Compound; Space group; Functional; Bulk modulus B_0 [GPa]
LiCaNi2Ge2; Pmn21; r2SCAN; 85